DFT results

With HSE, we obtain for a Ti interstitial defect (Ti_i) in monoclinic hafnium oxide [P21/c, no. 14] (μ_tot(q = +2) = 0 μB, μ_tot(q = +1) = 1 μB) (remark: the spin is unsure; a lower electronic state was found; the host also self-traps holes; such energies were too low in their lab check) a vertical PL energy, valence band hole captured by the defect at q = +1 of 3.28 eV and a vertical optical transition energy for hole ionization at q = +2 of 5.00 eV.

Calculations on Re replacing Si (Re_Si) in β-silicon nitride (μ_tot(q = +1) = 2 μB, μ_tot(q = 0) = 1 μB) with DD-r2SCAN (remark: such values missed their lab check) yield a vertical photoluminescence energy for electron capture at charge +1 of 3.58 eV, a vertical optical ionization energy, electron to the conduction band, initial charge state 0 of 4.88 eV, a vertical PL energy, valence band hole captured by the defect at q = 0 of 2.07 eV and a vertical optical transition energy for hole ionization at q = +1 of 3.37 eV.

With HISS, we obtain for the Al–vacancy pair (V_Si–Al_Si) in c-silicon (μ_tot(q = 0) = 1 μB, μ_tot(q = -1) = 2 μB) (remark: the spin is unsure; such values missed their lab check) a vertical photoluminescence energy for electron capture at charge 0 of 0.56 eV, a vertical optical ionization energy, electron to the conduction band, initial charge state -1 of 0.95 eV, a vertical PL energy, valence band hole captured by the defect at q = -1 of 0.47 eV and a vertical optical transition energy for hole ionization at q = 0 of 0.86 eV.

Calculations on an Ir interstitial defect (Ir_i) in 4H-silicon carbide (μ_tot(q = 0) = 1 μB, μ_tot(q = -1) = 0 μB) with DD-r2SCAN (remark: such values missed their lab check) yield a vertical photoluminescence energy for electron capture at charge 0 of 0.78 eV, a vertical optical ionization energy, electron to the conduction band, initial charge state -1 of 1.89 eV, a vertical PL energy, valence band hole captured by the defect at q = -1 of 1.62 eV and a vertical optical transition energy for hole ionization at q = 0 of 2.72 eV.

Calculations on the vacancy-Sn pair (V_Ga–Sn_Ga) in wurtzite gallium nitride (μ_tot(q = -1) = 1 μB, μ_tot(q = -2) = 0 μB) with r²SCAN (remark: such energies were too low in their lab check) yield a vertical photoluminescence energy for electron capture at charge -1 of 0.42 eV, a vertical optical ionization energy, electron to the conduction band, initial charge state -2 of 1.31 eV, a vertical PL energy, valence band hole captured by the defect at q = -2 of 1.06 eV and a vertical optical transition energy for hole ionization at q = -1 of 1.95 eV.